Mg2Rh3Sn [Cmmm, orthorhombic]
functional: r²SCAN
PDOS(EF) of rhodium 4d orbitals per eV per atom of Rh: 0.36
PDOS(EF) of tin 5s orbitals per eV per atom of Sn: 0.024
PDOS(EF) of tin 5p orbitals per eV per atom of Sn: 0.14

NdPtAl [Pnma, orthorhombic]
functional: r²SCAN
PDOS(EF) of neodymium 5d orbitals per eV per atom of Nd: 0.83
PDOS(EF) of platinum 5d orbitals per eV per atom of Pt: 0.17
PDOS(EF) of aluminum 3p orbitals per eV per atom of Al: 0.50

Y2RuZn [P4/mmm, tetragonal]
functional: r²SCAN
PDOS(EF) of yttrium 4d orbitals per eV per atom of Y: 0.64
PDOS(EF) of ruthenium 4d orbitals per eV per atom of Ru: 0.44
PDOS(EF) of zinc 3d orbitals per eV per atom of Zn: 0.013

CaNi12B6 [R-3m, rhombohedral]
functional: r²SCAN
PDOS(EF) of calcium 3d orbitals per eV per atom of Ca: 0.13
PDOS(EF) of nickel 3d orbitals per eV per atom of Ni: 0.51
PDOS(EF) of boron 2p orbitals per eV per atom of B: 0.25

Mn17Si2C4 [P21/m]
functional: r²SCAN
PDOS(EF) of manganese 3d orbitals per eV per atom of Mn: 0.56
PDOS(EF) of silicon 3p orbitals per eV per atom of Si: 0.14
PDOS(EF) of carbon 2p orbitals per eV per atom of C: 0.11

YbOsO3 [Cmcm, orthorhombic]
functional: r²SCAN
PDOS(EF) of ytterbium 5d orbitals per eV per atom of Yb: 0.024
PDOS(EF) of ytterbium 4f orbitals per eV per atom of Yb: 3.77
PDOS(EF) of osmium 5d orbitals per eV per atom of Os: 0.88
PDOS(EF) of oxygen 2p orbitals per eV per atom of O: 0.10

ordered IrTeBr0.5Cl0.5 [Pmm2, orthorhombic]
functional: r2SCAN+rVV10
PDOS(EF) of iridium 5d orbitals per eV per atom of Ir: 0.058
PDOS(EF) of tellurium 5s orbitals per eV per atom of Te: 0.005
PDOS(EF) of tellurium 5p orbitals per eV per atom of Te: 0.051
PDOS(EF) of bromine 4p orbitals per eV per atom of Br: 0.039
PDOS(EF) of chlorine 3p orbitals per eV per atom of Cl: 0.014

SrHfPt2 [P4/mmm, tetragonal]
functional: r²SCAN
PDOS(EF) of strontium 4d orbitals per eV per atom of Sr: 0.41
PDOS(EF) of hafnium 5d orbitals per eV per atom of Hf: 0.74
PDOS(EF) of platinum 5d orbitals per eV per atom of Pt: 0.18